Compound & System & Functional & Remark & Stable charge with the Fermi level at the VBM of amorphous La2O3 [e] & Stable charge with the Fermi level at the CBM of amorphous La2O3 [e] \\
\hline
O vacancy in the vicinity of the a-SiO$_2$/a-La$_2$O$_3$ interface & layer: amorphous La$_2$O$_3$, distance from interface 1: 2.4 Å, bonded atoms: 3 La & HSE06 hybrid DFT & one site in one model; shallow levels aren't counted; a charge that is stable in HSE06 wasn't tried in r2SCAN; a lower structure may be missing; a broken-symmetry spin state & 2 & -2 \\